Calculated properties

* Fe₉Co₂Mn in P4/mmm: SevenNet-0 (machine-learned potential) (remark: without LO-TO splitting) top zone-centre optical mode 291 cm-1
* Y₃HfZn₂Al₆ in R3m: PET-OMat-S (machine-learned potential) (remark: without LO-TO splitting) top zone-centre optical mode 392 cm-1
* V₅CuOs₄ in P4/mmm: r²SCAN (remark: without LO-TO splitting) top zone-centre optical mode 297 cm-1
* Sc₆Al₂O in Fm-3m: r²SCAN (remark: without LO-TO splitting) top zone-centre optical mode 436 cm-1
* Ac₂HfN₂Te₂ in I4/mmm: SevenNet-0 (machine-learned potential) (remark: without LO-TO splitting) top zone-centre optical mode 380 cm-1
* CaMg₅As₄ in P-3m1: PET-MAD-S 1.6 (machine-learned potential) (remark: without LO-TO splitting) top zone-centre optical mode 289 cm-1
* C₇H₉N in C2/c, P = 1.5 GPa: rVV10 (remark: without LO-TO splitting) top zone-centre optical mode 3086 cm-1
* CoPtSi in P4/nmm: GGA-PBEsol (remark: without LO-TO splitting) top zone-centre optical mode 442 cm-1
* CrPt5P in P4/mmm: MACE-MPA-0 (machine-learned potential) (remark: without LO-TO splitting) top zone-centre optical mode 343 cm-1
* Ni₂FeAl in Fm-3m: PET-OMat-S (machine-learned potential) (remark: without LO-TO splitting) top zone-centre optical mode 318 cm-1
* C₃H₃IN₂O₃ in P2₁/m, P = 1.5 GPa: MACE-MPA-0+D3(BJ) (machine-learned potential) (remark: without LO-TO splitting) top zone-centre optical mode 3062 cm-1
* BaSr₂Cd₃O₆ in C2: MACE-MPA-0 (machine-learned potential) (remark: without LO-TO splitting) top zone-centre optical mode 499 cm-1
* InGa₂Al₃Sb₆ in R3: GGA-PBEsol (remark: without LO-TO splitting) top zone-centre optical mode 311 cm-1
* Fe2Co2Al7 in C2/m: EAM (force field) (remark: without LO-TO splitting) top zone-centre optical mode 332 cm-1
* Rb₂CdPb in Cmcm: SevenNet-l3i5 (machine-learned potential) (remark: without LO-TO splitting) top zone-centre optical mode 135 cm-1
* Fe₃Pt₂Pd₅ in P4/mmm: SevenNet-l3i5 (machine-learned potential) (remark: without LO-TO splitting) top zone-centre optical mode 475 cm-1
* Ba₂TiBiSe₆ in R-3: PET-OMat-S (machine-learned potential) (remark: without LO-TO splitting) top zone-centre optical mode 203 cm-1
* TiCo₄Cu in F-43m: EAM (force field) (remark: without LO-TO splitting) top zone-centre optical mode 439 cm-1
* Ni₂Cu₅ in R-3m: PET-OMat-S (machine-learned potential) (remark: without LO-TO splitting) top zone-centre optical mode 278 cm-1
* VCuGa2 in P4/mmm: optB88-vdW (remark: without LO-TO splitting) top zone-centre optical mode 279 cm-1
* RhCu₅ in P2/m: GGA-PBEsol (remark: without LO-TO splitting) top zone-centre optical mode 280 cm-1
* ZrCuSi in P6₃/mmc: GGA-PBEsol (remark: without LO-TO splitting) top zone-centre optical mode 392 cm-1
* SbO₂IF₈ in P2₁/c, P = 6 GPa: HSE06+D3(BJ) (remark: without LO-TO splitting) top zone-centre optical mode 905 cm-1
* PtAgF₆ in R-3: PET-MAD-S 1.6 (machine-learned potential) (remark: without LO-TO splitting) top zone-centre optical mode 578 cm-1